Computed values

PBEsol predicts that the (110) surface of RuO2 (ruthenium(IV) oxide) (I41/amd, tetragonal) (slab thickness = 4.0 Å) has a work function φ of 4.62 eV. Experimentally, RuO2 (P42/mnm) has a work function of 5.1 eV. PBE+D3(BJ) gives a sheet of TaAsBr (R3m) (2 layers) (remark: doubtful) a work function φ of 3.86 eV. PBEsol gives α-molybdenum disilicide(001) (I4/mmm, tetragonal) (slab thickness = 3.9 Å) a work function φ of 4.43 eV. Measurements on MoSi2 (I4/mmm) find a work function of 4.5 eV. PBE predicts that a 2D sheet of tantalum molybdenum selenide TaMoSe4 has a work function φ of 5.41 eV. LDA predicts that a 2D sheet of Ge3SSeTe (P3m1, trigonal) (thickness of 3 layers) (remark: doubtful) has a work function φ of 5.94 eV. PBE gives a sheet of ZrSnSe4 a work function φ of 5.76 eV. WC gives the (001) surface of tungsten molybdenum silicide WMo2Si6 (C222, orthorhombic) (slab thickness = 13.2 Å) a work function φ of 4.53 eV. r2SCAN gives the (110) surface of NiH (Fm-3m) (6.5 Å film) a work function φ of 4.39 eV.